[DFT (r2SCAN)] Cr5 Si1 (space group Cmmm, orthorhombic), (100) slab: γ_surf = 2.20 J m-2
[DFT (r2SCAN)] As7 Rh12 Sr2 (space group P-6, hexagonal), (12-31) slab: γ_surf = 1.21 J m-2
[DFT (r2SCAN)] N5 Th6 (space group C2/m, monoclinic), (021) slab: γ_surf = 1.40 J m-2
[r2SCAN+rVV10] In3 Mg1 Sc4 (space group I4/mmm, tetragonal), (110) slab: γ_surf = 1.33 J m-2
[r2SCAN+rVV10] Ca1 Mg1 P2 Sr1 (space group Cmc21, orthorhombic), (130) slab: γ_surf = 0.93 J m-2
[DFT (r2SCAN)] TlIn5S6 (space group P21/m), (001) surface (remark: perhaps lowered by a distortion): γ_surf = 0.27 J m-2
[DFT (r2SCAN)] LaNi4Cu (space group P-6m2), (20-21) surface: γ_surf = 1.77 J m-2
[DFT (r2SCAN)] AgCd2GaS4 (space group Pmn21), (100) surface: γ_surf = 0.43 J m-2